DFT results

amorphous In-Ga-Zn oxide (In:Ga:Zn = 1:4:1), O atom (bonded to 1 In and 2 Ga; 2.87 Å from the defect) at interstitial H (charge +1; as a hydroxyl; nearest metals Ga at 2.4 Å, In at 2.8 Å, Ga at 2.8 Å, Ga at 3.0 Å and In at 3.1 Å); r2SCAN meta-GGA (remark: not checked against measurements; a learned potential made the glass; without the cell's charged background, about 0.2 eV higher per unit of positive charge; with the core hole its sign may differ); initial-state contribution to the O 1s binding energy shift from the average over O atoms in the defect-free film: 0.62 eV; initial-state O 1s core-level binding energy shift relative to the same atom in the defect-free structure: 0.09 eV
diamond-cubic Ge in Fd-3m, P on Ge's site next to a vacancy of Ge, at the measured lattice, charge 0, spin 1/2, about Cs symmetry; DD-PBE0 on HSE06 geometries (remark: probably depends on the cell's size; sensitive to the k-mesh); summed spin population Σρ(Ge): 0.99 electrons; summed spin population Σρ(P): 0.01 electrons
tetragonal strontium titanium trioxide, Ti vacancy, μ_tot(q = -1) = 1 μB, μ_tot(q = -2) = 0 μB, q = -1 in a metastable atomic configuration; DD-r²SCAN + one-dimensional multiphonon theory with HSE06 coupling (remark: one charge is never the lowest (negative U); depends on the cell's size; may include a distortion of the host itself; from an extrapolated curve; other routes probably dominate; such values missed their lab check badly, and real capture can be far faster); direct nonradiative multiphonon hole capture cross section at room temperature, initial charge state -2: 4e-15 cm²
second transition state in the aqueous cleavage of the Si-O bond of Si(OH)2-O in the ring Si(OH)2O(SiH2O)4 (a cluster model of SiO2) by two HF, 3 further explicit waters, etchant at 1 mol/L, its parts already together, associative path; at this point: H transfer; ωB97M-V/SMD//B3LYP-D4; Wiberg bond index of the Si–O bond to the leaving group: 0.42; IAO charge on the central Si atom: 1.92 e; charge of the departing O atom in the intrinsic atomic orbital basis: -0.89 e
aqueous conversion of [CrO2(C2O4)(H2O)] (distorted trigonal bipyramidal, singlet, ligand bound by 2 carboxyl O) to [CrO2(C2HO4)(OH)] (tetrahedral, singlet, ligand bound by 1 carboxyl O, protonated at carboxyl O), balanced by liquid water; ligand, in any protonation state: oxalate; LC-ωPBE-D3(BJ)/SMD//B3LYP-D4 with no outer waters (remark: not checked against measurements); standard Gibbs free energy change at 25 °C: 2.1 kJ mol⁻¹
HfN (hafnium(III) nitride) in Fm-3m, cubic, Be diffusing by the vacancy mechanism, at a Hf lattice site with a paired Hf vacancy, rich limits bounded by the pure elements or by spontaneously forming vacancies, no competing compounds included; r2SCAN meta-GGA (remark: this method missed its lab check; diffusion in real samples may be far faster); activation energy for diffusion including vacancy formation in the hafnium-rich limit: 4.09 eV; activation energy for diffusion including vacancy formation in the nitrogen-rich limit: 3.20 eV
BPSG with an atomic ratio B:P:Si = 3:2:14 (modeled as Si28B6P4O75), reaction B-O + CH3OH → B-OCH3 + H-O of one molecule with one B-O bond, for cleavage of one typical 1.35 Å bond between the B under attack (bound to 3 O) and the departing O (bound to 1 B and 1 Si, bond angle 149°); PBE0-D3(BJ) on r²SCAN+rVV10 geometries (remark: the glass is a bond-switching model); theoretical Eg (Γ point, unreacted cell without the molecule): 7.73 eV; theoretical band gap Eg of the simulation cell (Γ point, pre-reactive complex): 7.75 eV
zinc-blende ZnSe in F-43m, Cl on Se's site next to In on Zn's site, charge 0, Cs symmetry; PBEsol at r²SCAN's lattice (remark: the structure may be metastable in r2SCAN); average Cl–Zn bond length (2 bonds of the defect Cl, 64-site supercell, single k-point): 2.364 Å
wurtzite aluminium nitride, S–Hf defect pair (S_N–Hf_Al), energetically preferred configuration in each charge state; r2SCAN meta-GGA (remark: not checked against measurements); lowest principal value of the force dipole tensor at defect charge q = 0 (positive when it dilates the crystal): 25.9 eV; P2 (q = 0), elastic dipole tensor eigenvalue with P1 ≤ P2 ≤ P3 (positive for expansion): 28.8 eV; largest eigenvalue of the defect force-dipole tensor at charge 0 (positive when the defect expands the lattice): 28.8 eV
hydroxylated α-cristobalite SiO2(101) (single silanols, 4.9 OH/nm²), band of the bend of CH bonded to two C and Ir (the 4th highest in wavenumber of 5 such; 2 modes per cell) at the reacting site after the step O-H* + Ir(MeCp)(chd) → O-Ir(chd)* + MeCpH (chd = 1,3-cyclohexadiene), cell area 1.6 nm²; rev-vdW-DF2 (remark: such values missed their lab check in r2SCAN+rVV10; the product may have lower forms); intensity-weighted band center in the harmonic approximation: 867 1/cm
polar orthorhombic (Pca21) ZrO2 with Ga on 6.25% of the cation sites and compensating vacancies on 1.56% of the O sites, (001) film at -3% biaxial strain, one quasi-random Zr30Ga2O63 cell, uniform polarization reversal through the tetragonal structure; r²SCAN+rVV10 (remark: this method missed its lab check; real films switch at far lower fields); theoretical intrinsic coercivity from the steepest slope of the polarization-reversal path, forward: 11.1 MV/cm; intrinsic switching field from the maximum slope of the energy path, backward: 7.2 MV/cm
Mo (molybdenum) in Im-3m, cubic, freestanding 1.18-nm-thick (111)-oriented thin film, slab of 13 atomic layers, ordered H adlayer (5.8 atoms/nm²) on the top surface, 300 K, transport along [10-1]; RPBE on rescaled r²SCAN geometries (remark: not checked against measurements); G_ball/W: 6.67 G₀/nm; ballistic conductance per unit cross-sectional area: 0.434 ×10¹⁵ S/m²; ratio of ballistic conductance per cross-sectional area to that of the bulk: 0.371; bulk-normalized conductivity (CRTA, same τ as bulk): 0.107; ballistic conductance ratio G/G_clean (same crystallographic direction): 0.859
rock salt Al0.75Sc0.25N with As on 2.08% of the anion sites, zero external stress, random alloy modelled by one Al36Sc12N47As SQS; r²SCAN+rVV10; effective coordination number (ECN) of Al: 5.7; d_mean(Al), bond length: 2.055 Å; effective coordination number (ECN) of Sc: 5.9; d_mean(Sc), bond length: 2.167 Å; effective coordination number (ECN) of N: 5.7; d_mean(N), bond length: 2.077 Å
polar orthorhombic hafnium(IV) oxide in Pca21, orthorhombic, vacancy–Si defect pair (V_O–Si_Hf), charge -3, spin 1/2, on the O site with 3 Hf at a mean 2.10 Å, about C1 symmetry, nucleus: O with 3 Hf at 2.04 to 2.10 Å, 2.89 Å from the atom with the most spin; HSE06 hybrid DFT (remark: the electron may be partly the host's own); isotropic hyperfine interaction with the oxygen-17 nucleus: -7.05 MHz; axial component of the ¹⁷O hyperfine tensor, (A∥ − A_iso)/2: -3.85 MHz; CQ(¹⁷O): 1.94 MHz; asymmetry of the EFG tensor: 0.39; net spin within the atom's Voronoi cell: 0.037 electrons; atomic s spin population ρs (PAW sphere): 0.001 electrons
Si0.5Ge0.5(100), with OH on each dimer's Si and H on its Ge, on alternate sides of the row, Hf atom (in C8H25HfN4; bonded to 4 N, and to O of the surface) of reacted Hf(NMe2)4 (turned into C8H25HfN4 (with H from the slab, on O)), coverage 0.82 per nm²; HSE06 ΔSCF on r²SCAN+rVV10 geometries (remark: not checked against measurements; one random arrangement of the alloy; other products may be lower; less sure for a transition metal in a compound); Hf 4f7/2 binding energy shift relative to Hf bonded to 4 N in gas-phase Hf(NMe2)4: -0.40 eV
polar Pca2_1 HfO2(001) slab between the (110) faces of two tungsten electrodes shorted together, 8 cation planes thick, bcc W strained to fit the film, abrupt single-domain model, polarization counted from cubic fluorite, with 1/2 N added for each outermost cation at its top interface, at the top electrode; LDA on r²SCAN+rVV10 geometries (remark: the same calculation in r2SCAN+rVV10 missed its lab check; includes any change in the interface's bonding); electron barrier change ΔΦn upon polarization switching (away from the electrode minus toward it): -0.04 eV
Ni solute at the CSL-matched Mo(110)‖Ru(0001) interface, solute coverage 1 atom per 1.05 nm², 15:16 coincidence cell, 24.7° rotation, Ru strained 3% and 0.9%; DFT (PBEsol) (remark: not checked against measurements; an idealized interface, with no sites tried inside the Ru); lowest segregation energy, referenced to a substitutional site in bulk Mo (negative values favour segregation): -0.75 eV
bare NiAl(110), ordered monolayer of the phosphonic acid C2H7O3P (R-PO(OH)2 → RPO3H* + ½ H2, R = ethyl), 3.46 molecules per nm², 2 per cell; r²SCAN+rVV10 on rev-vdW-DF2 geometries (remark: not checked against measurements); reaction energy per molecule relative to the uncoated surface and gas-phase molecules (negative = favorable): -2.45 eV; work function Φ of the uncoated substrate: 4.88 eV
a-In–Ga–Zn–O with cation ratio In:Ga:Zn = 3:2:1, O atom (bonded to 1 In and 2 Ga at 1.86 to 2.21 Å), sample 4, generated by quenching, no defect introduced; HSE06 on r²SCAN geometries (remark: such values missed their lab check; a learned potential made the glass); ¹⁷O quadrupolar coupling constant C_Q: 5.33 MHz
amorphous In-Zn-O with In:Zn = 1:1, O atom (bonded to 1 In and 2 Zn; 3.20 Å from the defect) at an O vacancy (charge +2; the missing O was bonded to 1 In and 2 Zn; nearest metals Zn at 2.1 Å, Zn at 2.1 Å, In at 2.5 Å, In at 3.4 Å and Zn at 3.5 Å); r2SCAN meta-GGA (remark: not checked against measurements; a learned potential made the glass; without the cell's charged background, about 0.2 eV higher per unit of positive charge; with the core hole its sign may differ); initial-state contribution to the O 1s binding energy shift from the average over O atoms in the defect-free film: -0.12 eV; initial-state O 1s core-level binding energy shift relative to the same atom in the defect-free structure: 0.24 eV
interstitial O at the coincidence interface of C54 TiSi2(001) with two sheets of graphene, 1 solute/0.59 nm², 1:4 surface cells, twisted by 0.1°, graphene strained by -2.8% and -3.4% in plane, shortest axis a and longest c; r²SCAN+rVV10 (remark: the same calculation in r2SCAN missed its lab check; an idealized interface, with no sites tried inside the graphene; on the faces it's nearly two separate defects; the fracture surfaces are metastable); solute-induced change in the work of separation per solute atom in the Rice-Wang model, solute on the TiSi2 side after fracture (negative = embrittling): -0.64 eV; solute-induced change in the work of separation per unit area, with the solute left on the TiSi2 fracture surface: -0.17 J/m^2
a-In–Ga–Zn–O with cation ratio In:Ga:Zn = 2:1:3, Zn atom (bonded to 4 O and 1 H; to 4 O without the defect; 1.69 Å from the defect) at interstitial H (charge -1; as H on metal; nearest metals Zn at 1.7 Å, Zn at 1.7 Å, Zn at 2.6 Å, Zn at 2.7 Å and Zn at 3.0 Å); LAK on r²SCAN geometries (remark: such values missed their lab check; a learned potential made the glass; usually not the lowest form at this charge; includes a lasting rearrangement of the glass); zinc-67 quadrupolar coupling C_Q: -17.7 MHz
ZrSiO4 in I41/amd, Y on Zr's site, charge 0, spin 1/2, about C1 symmetry, nucleus: Si with 4 O at 1.60 to 1.66 Å, 1.66 Å from the atom with the most spin; DD-PBE0 on HSE06 geometries (remark: the defect's images may have set the spin's place); net spin within the atom's Voronoi cell: -0.008 electrons
Rh(C2H4)2* → Rh(C2H4)* + C2H4* on Al(CH3)-precovered (4.0 nm⁻²) Al/Rh-terminated RhAl(110), surface cell area 1.01 nm²; r²SCAN+rVV10//rev-vdW-DF2 (remark: the same calculation in rev-vdW-DF2 missed its lab check on clean surfaces' barriers; an adsorbed state may be short-lived); Ea from the adsorbed reactant: 0.78 eV
GaAs (gallium monoarsenide) in F-43m, cubic, Si substituting for Ga at an undissociated screw dislocation, Burgers vector 1/2⟨110⟩, line along ⟨110⟩, core structure: glide set, reconstructed with a double period, one defect per 16.0 Å of line; HSE06 on r²SCAN geometries (remark: the same calculation in r2SCAN missed its lab check in Si); Eb to the dislocation (Eb > 0 attractive), EF at midgap, q_core = 0, q_bulk = +1: 0.22 eV; defect–dislocation interaction energy at defect charge q = +1, with attraction counted as positive: 0.19 eV
O monovacancy near the interface of SnO(001) capped with amorphous Al2O3, 7.6 Å into the SnO from interface 1, total charge +1, reaction: H in the O vacancy → the vacancy + H on a nearby anion; HSE06+D3(BJ) + transition-state theory with a kT/h prefactor (remark: one path at one site in one model; not checked against measurements); log10 of the forward rate constant (s⁻¹) from the ZPE-corrected barrier at 125 °C: -8.3; log10 of the forward rate constant (s⁻¹) from the ZPE-corrected barrier at 400 °C: 0.6; log10 k_−1 (k_−1 in s⁻¹, reverse step, ZPE-corrected) at 125 °C: 6.3; log10 k_−1 (k_−1 in s⁻¹, reverse step, ZPE-corrected) at 400 °C: 9.2
wurtzite Zn0.67Mg0.33O with Sr on 16.7% of the cation sites, stress-free, one quasi-random Zn24Mg16Sr8O48 cell; HSE06 hybrid DFT (remark: not checked against measurements); cell length a: 3.382 Å; c-axis lattice parameter: 5.271 Å
GeO2 (rutile, P4₂/mnm, clean (110) surface), reaction Ge* + Hacac(g) → Ge(acac)* + H* (on O) at a top Ge atom (originally bonded to 5 O), 1.43 nm² surface cell; r²SCAN+rVV10 (remark: not checked against measurements; sensitive to the slab's thickness); reaction energy of the ligand's uptake: -2.69 eV
initially clean α-Al2O3(0001) after substitution of O by 2 F (5.1 nm⁻²), recoil ejection of AlF from the surface, one trajectory at a recoil energy of 16.07 eV, collective outward-normal kick to AlF including bridging ligands, 2 Al-O, 2 Al-F and 1 F-Al surface bonds, Al 1.70 Å below the highest atom, 1.37 nm² cell, 0 K, departing species defined as the kicked atoms and any ligands hanging on them, excluding any that split off; r²SCAN molecular dynamics; rise of the leaving fragment at t = 76.22 fs: 3.51 Å; rise of the leaving fragment at t = 92.31 fs: 4.02 Å; rise of the leaving fragment at t = 114.27 fs: 4.53 Å; rise of the leaving fragment at t = 153.56 fs: 5.00 Å
BN in F-43m, Ti on B's site, charge -1, spin 1, about Td symmetry, nucleus: B with 4 N at 1.49 to 1.59 Å, 2.61 Å from the atom with the most spin, mean of 12 alike; HSE06 hybrid DFT (remark: in a test radical the isotropic part was over 25% off the all-electron value); isotropic ¹¹B hyperfine coupling constant: 7.01 MHz; A_dip(¹¹B) (A∥ = A_iso + 2A_dip): 1.09 MHz
amorphous In-Zn-O with In:Zn = 1:5, O atom (bonded to 4 Zn; 2.88 Å from the defect) at two interstitial H from a split H2 (charge 0; as one H on metal and a hydroxyl; the metals nearest to either H are Zn at 1.6 Å, Zn at 2.4 Å, Zn at 2.5 Å, In at 2.6 Å and In at 2.7 Å); HSE06 on r²SCAN geometries (remark: such values missed their lab check; a learned potential made the glass; includes a lasting rearrangement of the glass); ¹⁷O quadrupolar coupling constant C_Q: -1.51 MHz
first transition state in the aqueous oxidation of the Ge-H bond of Ge(SiH3)(OH)2-H (a cluster model of SiGe) by H2O2, 3 further explicit waters, etchant at 1 mol/L, multistep oxidation; at this point: Ge-O forms and 2 H transfers; ωB97M-V/SMD//B3LYP-D4; Wiberg bond index of the Ge–H bond to the leaving group: 0.90; IAO charge on the central Ge atom: 0.97 e; charge of the departing H atom in the intrinsic atomic orbital basis: -0.12 e; Wiberg bond order of the Ge–O bond being formed: 0.36